Calculated properties

AgInTe2 (110) deposited on hexagonal MoTe2 (0001); r2SCAN+rVV10; ideal work of separation (W_sep): 0.211 J/m2; closest atomic contact across the interface: 3.59 Å; interface dipole potential step ΔV: 0.00692 eV
FeAs2 (010) grown on CuGaSe2 (103); r2SCAN+rVV10 with HSE06 band edges; ΔE_v (FeAs2 relative to CuGaSe2): -0.354 eV; ΔE_c (FeAs2 relative to CuGaSe2): -0.394 eV
Sb (0001)–NaF (110) (rock salt type) interface; r2SCAN+rVV10 with HSE06 band edges; n-type Schottky barrier: 4.54 eV
Pnma Ni2Si(100) on P61 In2Se3(10-10); r2SCAN+rVV10 (remark: this method failed a lab check: work of separation); ideal work of separation (W_sep): 1.63 J/m2
MgS (100) deposited on LiF (100), coincidence cell 2; r2SCAN+rVV10; ideal work of separation (W_sep): 0.313 J/m2; closest atomic contact across the interface: 2.12 Å; interface dipole potential step ΔV: 1.34 eV
hexagonal MoS2 (0001) deposited on CaHCl (001); r2SCAN+rVV10; ideal work of separation (W_sep): 0.238 J/m2; closest atomic contact across the interface: 3.44 Å; interface dipole potential step ΔV: 0.0478 eV
Hf3TiN4 in R-3m; r²SCAN; B_0: 277 GPa
Rh on Si(111); r²SCAN; interfacial energy: -5.01 J/m2
LaZn (100) deposited on GeAsSe (001); r2SCAN+rVV10 with HSE06 band edges (remark: this method failed a lab check: a barrier's change between two metals on one substrate); n-type Schottky barrier: 1.19 eV; p-type Schottky barrier: 1.09 eV
La3BiO6 in R-3; r²SCAN (remark: the crystal is unstable); energy liberated by reaction with solid Al: 5.96 eV per Al atom
P63mc AlN(11-20) on Fm-3m Cs2TeCl6(100); r2SCAN+rVV10 with HSE06 band edges; ΔE_v (AlN relative to Cs2TeCl6): 0.814 eV; ΔE_c (AlN relative to Cs2TeCl6): 3.27 eV
BaAgP (10-10) grown on Cu2HgSiTe4 (001); r2SCAN+rVV10 with HSE06 band edges; ΔE_v (BaAgP relative to Cu2HgSiTe4): 0.713 eV; ΔE_c (BaAgP relative to Cu2HgSiTe4): 0.755 eV
As2Te3 (001) grown on hexagonal MoTe2 (0001), coincidence cell 2; r2SCAN+rVV10 with HSE06 band edges; ΔE_v (As2Te3 relative to MoTe2): 0.376 eV; ΔE_c (As2Te3 relative to MoTe2): -0.168 eV
HfSiS (001) deposited on Cs2TeCl6 (100), coincidence cell 2; r2SCAN+rVV10 with HSE06 band edges (remark: this method failed a lab check: a barrier's change between two metals on one substrate); n-type Schottky barrier: 1.96 eV; p-type Schottky barrier: 1.23 eV
BaxCa1−xHfO3 (x = 0.5)/LaScO3 interface grown on LaScO3(001); a dielectric-dependent hybrid+SOC; ΔE_v (Ba0.5Ca0.5HfO3 relative to LaScO3): -0.515 eV; theoretical energy gap of Ba0.5Ca0.5HfO3: 6.01 eV; theoretical energy gap of LaScO3: 6.17 eV
CoZn3 in I4/mmm; r²SCAN; formation energy from the elements: -0.03 eV per atom
P-3m1 La2O2S(01-11) on Fd-3m Ge(100), fit 2; r2SCAN+rVV10; closest atomic contact across the interface: 2.05 Å; interface dipole potential step ΔV: -1.97 eV
YFeO3 (001) deposited on LaGaO3 (100); r2SCAN+rVV10; ideal work of separation (W_sep): 3.04 J/m2; closest atomic contact across the interface: 1.98 Å; interface dipole potential step ΔV: 0.0515 eV
Sc3Ga4 in Immm; GGA-PBEsol; V/N: 18.2 Å^3/atom
β-Al0.25In0.25Ga1.5O3/β-Al0.75In0.5Ga0.75O3 on β-Al0.75In0.5Ga0.75O3(−201); a dielectric-dependent hybrid+SOC; ΔE_c (β-Al0.75In0.5Ga0.75O3 relative to β-Al0.25In0.25Ga1.5O3): 0.193 eV; theoretical energy gap of β-Al0.25In0.25Ga1.5O3: 4.87 eV; theoretical energy gap of β-Al0.75In0.5Ga0.75O3: 4.96 eV
hexagonal MoS2 (0001) grown on CaB2O4 (001); r2SCAN+rVV10 with HSE06 band edges; ΔE_v (MoS2 relative to CaB2O4): 1.42 eV; ΔE_c (MoS2 relative to CaB2O4): -4.36 eV
GaF3 (10-14) grown on Ag2O (100); r2SCAN+rVV10 with HSE06 band edges; ΔE_v (GaF3 relative to Ag2O): -4.84 eV; ΔE_c (GaF3 relative to Ag2O): 1.89 eV
P63/mmc C(0001) on R-3m CaCN2(01-12); r2SCAN+rVV10; closest atomic contact across the interface: 3.07 Å; interface dipole potential step ΔV: -0.299 eV
K(110) on SrF2(111) (fluorite structure); r2SCAN+rVV10 (remark: this method failed a lab check: a work of adhesion's change between two substrates); separation work: 0.200 J/m2; interfacial work of adhesion (bounded above by 2γ of the metal): 0.201 J/m2; equilibrium wetting angle θ_eq: 58.8 deg